Computed values

We ran DFT-PBE on CuZr [Pm-3m] and found that its electronic DOS in a window of about ±0.2 eV centered on the Fermi energy is 1.279 states/eV per atom, its mean carrier speed at the Fermi energy is 3.031 10⁵ m/s, its spin polarisation in the vicinity of the Fermi level is -8.42 % and its maximum atom-resolved spin moment is 0.170 μ_B.
We ran DFT (LDA) on rock-salt SiC [#225] and found that its electronic DOS in a window of about ±0.2 eV centered on the Fermi energy is 0.163 states/eV per atom and its mean carrier speed at the Fermi energy is 4.953 10⁵ m/s.
When ThRu₂Pb₂ [#139] is calculated with DFT (LDA), the electronic DOS in a window of about ±0.2 eV centered on the Fermi energy is 0.556 states/eV per atom.
When RuNiAl₂ [#65] ([100] axis strained uniaxially by +2%) is calculated with DFT (r2SCAN), the electronic DOS in a window of about ±0.2 eV centered on the Fermi energy is 0.221 states/eV per atom.